Computed values

We ran r2SCAN+rVV10 on a gain peak (mostly the symmetric Ge-H stretch of GeH3 bonded to Si) in the infrared difference spectrum (after less before, reacting groups only, field normal to the surface, 20 cm-1 line width) of the step GeH4(g) → GeH3* + H* (at two bonded surface atoms (bare Si and bare Si)) on otherwise hydrogen-terminated Si(110) surface (1.3 nm² cell) (remark: not checked against measurements; this method's intensities are noisy on Si and Ge, and weak ones by twofold or more; the product may have lower forms) and found that its infrared intensity gained (per cell, as that of one line of the same height) is 43 km/mol.
We ran r2SCAN+rVV10 on a gain peak (mostly the O-H stretch of weakly hydrogen-bonded OH bonded to Si; the lower in wavenumber of 2 such) in the infrared difference spectrum (after less before, reacting groups only, field normal to the surface, 20 cm-1 line width) of the step O-H* + HfBr4 → O-HfBr3* + HBr on α-cristobalite SiO₂(101) with a single-silanol density of 4.9 nm⁻² (1.6 nm² cell) (remark: not checked against measurements; the product may have lower forms) and found that its infrared intensity gained (per cell, as that of one line of the same height) is 110 km/mol.